With DFT (r2SCAN), we obtain for CdHgZnTe3 [P3m1] a calculated lowest direct bandgap of 0.537 eV.

With hybrid DFT (HSE06), we obtain for AlIrRuHf [No. 216] (uniaxially strained by +1% along [111]) a calculated lowest direct bandgap of 0.618 eV, a strain energy of 1.563 meV atom⁻¹ and a uniaxial tensile stress (negative in compression) of 3.428 GPa.

With DFT (r2SCAN), we obtain for Be5STe4 [No. 160] a calculated lowest direct bandgap of 2.325 eV.

With vdW-DF-cx, we obtain for InSnRbBr4Cl2 [No. 5] (-2.4% biaxial strain parallel to (001), zero out-of-plane strain) a calculated lowest direct bandgap of 2.336 eV.